DFT results

With r2SCAN ΔSCF, we obtain for an O atom (neighbours In at 2.07 Å (which has 5 O), In at 2.16 Å (6 O), In at 2.20 Å (6 O)) in amorphous oxide with a metal composition of In:Ga:Zn = 5:1:6 (quenched, defect-free, sample ID 2) (remark: not checked against measurements; a learned potential made the glass) a XPS chemical shift ΔE_b of the O 1s level relative to its mean in the defect-free film of -0.34 eV.
With r2SCAN ΔSCF, we obtain for the complex formed by a titanium-for-hafnium substitution and interstitial oxygen in monoclinic HfO2 (charge -2, on the O site with 3 Hf at 2.04 to 2.14 Å, atom: O with 3 Hf at 2.06 to 2.22 Å and 5 O at 2.36 to 2.60 Å, part of the defect) (remark: such values missed their lab check) an O 1s core-level binding energy shift relative to the average over O sites in the perfect crystal of -1.42 eV, an initial-state component of the O 1s XPS chemical shift, referenced to the mean of all oxygen sites in the defect-free crystal of -1.23 eV and a core-hole screening component of the O 1s XPS chemical shift with respect to the mean over oxygen sites in the defect-free crystal of -0.19 eV.
Calculations on an O atom (bonded to 2 Si at 1.60 to 1.66 Å with an angle of 150°; 3.7 Å from the defect's centre; 0.9 Å into the amorphous SiO2 from the interface) at a Si dangling bond (backed by three Si, a centre of the Pb family) (charge -1; 0.3 Å into the Si from the interface) in a stack of SiO2 on Si(111) with r2SCAN ΔSCF on HSE06 geometries (remark: atoms' shifts narrowly missed their lab check; one small model of the interface) yield a core-level shift (CLS) of O 1s from its mean binding energy inside the pristine (defect-free) amorphous SiO2 of -1.33 eV.
Calculations on an O atom (bonded to 2 Si at 1.60 to 1.64 Å with an angle of 150°; 3.0 Å from the defect's centre; 4.2 Å into the amorphous SiO2 from the interface) at interstitial H (charge -1; 4.5 Å into the amorphous SiO2 from the interface) in a stack of SiO2 on strained Si0.5Ge0.5(001) lattice-matched in plane to Si with HSE06 ΔSCF (remark: atoms' shifts narrowly missed their lab check; one small model of the interface; the alloy is an ordered stand-in) yield an O 1s core-level shift (CLS) referenced to the same atom in the defect-free cell of -0.87 eV.
With HSE06 ΔSCF on r2SCAN geometries, we obtain for an O atom (neighbours Ga at 1.87 Å (which has 4 O), In at 2.06 Å (4 O), Zn at 2.14 Å (4 O); 2.46 Å from the defect) at an O vacancy (charge +2; the missing O was bonded to 2 Ga and 1 Zn; nearest metals Zn at 1.7 Å, Ga at 2.6 Å, Ga at 2.8 Å, Ga at 3.6 Å and Ga at 3.7 Å) in low-density a-InGaZnO4 (ρ = 5.24 g/cm³) (remark: not checked against measurements; a learned potential made the glass; includes a lasting rearrangement of the glass; without the cell's charged background, about 0.2 eV higher per unit of positive charge) a XPS chemical shift ΔE_b of the O 1s level relative to its mean in the defect-free film of 1.00 eV.
Calculations on an O atom (neighbours In at 2.08 Å (which has 4 O), In at 2.09 Å (5 O), In at 2.21 Å (6 O); 2.28 Å from the defect) at an O vacancy (charge +2; the missing O was bonded to 4 In; nearest metals In at 2.3 Å, In at 2.3 Å, In at 2.6 Å, In at 2.6 Å and In at 3.3 Å) in amorphous In-Ga-Zn oxide (In:Ga:Zn = 4:2:3) with LAK ΔSCF on r2SCAN geometries (remark: not checked against measurements; a learned potential made the glass; without the cell's charged background, about 0.2 eV higher per unit of positive charge) yield a XPS chemical shift ΔE_b of the O 1s level relative to its mean in the defect-free film of 0.07 eV.
Calculations on a hydroxyl's O at an O vacancy holding two H (charge +2) in amorphous oxide with a metal composition of In:Ga:Zn = 2:1:1 with r2SCAN ΔSCF (remark: a learned potential made the glass; without the cell's charged background, about 0.2 eV higher per unit of positive charge; some sites include a lasting rearrangement of the glass) yield an O 1s XPS binding-energy shift from the element's mean in the defect-free film (7-site average) of 1.69 eV, an O 1s core-level binding energy shift relative to the O average in the defect-free film (minimum over 7 sites) of 1.20 eV and a ΔBE(O 1s) relative to the O mean in the defect-free film (max of 7 sites) of 2.13 eV.
Calculations on the complex formed by an aluminum-for-indium substitution and a carbon-for-oxygen substitution in bixbyite In2O3 (charge +2, on the In site with 6 O at 2.13 to 2.23 Å, atom: O with 1 C at 1.29 Å and 2 In at 2.26 to 2.40 Å, 1.3 Å from the defect) with HSE06 ΔSCF on r2SCAN geometries (remark: such values missed their lab check; less sure, as charge may have moved towards the hole) yield a change in oxygen 1s binding energy from its perfect-crystal value of 2.98 eV.
With HSE06 ΔSCF, we obtain for an O atom (bonded to 2 Si at 1.63 to 1.64 Å with an angle of 134°; 2.7 Å into the amorphous SiO2 from the SiO2/HfO2 interface nearest the channel's upper face) in a stack of film of HfO2 on nitrided-SiO2/Si(001) (remark: atoms' shifts narrowly missed their lab check; one small model of the interface) an O 1s XPS chemical shift referenced to the mean line in the interior of the amorphous SiO2 above the channel of 0.28 eV.
With PBEsol ΔSCF on r2SCAN+rVV10 geometries, we obtain for an O atom (in C2H7O2Si; bonded to O and Si) of the adsorbed product of the step O-SiMe2(NMe2)* + H2O2 → O-SiMe2(OOH)* + HNMe2 (earlier: SiMe2(NMe2)2 binds at O-H and loses NMe2 as HNMe2) on low-cristobalite SiO2 (101) facet terminated by single silanols at 4.9/nm² (0.61 nm⁻² coverage) (remark: not checked against measurements; the product may have lower forms; less sure, as electrons probably drifted into a level that the hole pulls down) an O 1s XPS chemical shift vs. O bonded to both H and O in the free H2O2 molecule of -2.11 eV.
Calculations on an O atom (of a hydroxyl; neighbours Ga at 1.89 Å (which has 5 O), Ga at 1.96 Å (5 O); H at 0.980 Å; 0.98 Å from the defect) at interstitial H (charge -1; as a hydroxyl; nearest metals Ga at 2.4 Å, Ga at 2.4 Å, Ga at 2.5 Å, Ga at 2.8 Å and Ga at 3.2 Å) in amorphous Ga2O3 with LAK ΔSCF on r2SCAN geometries (remark: a learned potential made the glass; metals trap two of the electrons, and in HSE06 such forms are almost never as stable as charge +1; includes a lasting rearrangement of the glass; without the cell's charged background, about 0.2 eV higher per unit of positive charge) yield a XPS chemical shift ΔE_b of the O 1s level relative to its mean in the defect-free film of 0.94 eV.
Calculations on an O atom (in C8H10O2Ru; bonded to C, and to 2 Mo of the surface; one of 2 alike) of the adsorbed product of the step Ru(dmbd)(CO)3 → Ru(dmbd)(CO)2* + CO* (dmbd = 2,3-dimethylbutadiene) on adsorbate-free Mo(110) (0.89 nm⁻² coverage) with r2SCAN ΔSCF on r2SCAN+rVV10 geometries (remark: not checked against measurements; the product may have lower forms) yield an O 1s binding energy shift vs. C-bonded O in gaseous Ru(dmbd)(CO)3 after adding the work function of the surface without the adsorbate of -3.29 eV, an initial-state part of the O 1s shift (relative to O bonded to C in gaseous Ru(dmbd)(CO)3, after adding the adsorbate-free surface's work function) of -0.20 eV and a final-state (screening) part of the O 1s shift (relative to O bonded to C in gaseous Ru(dmbd)(CO)3, after adding the adsorbate-free surface's work function) of -3.09 eV.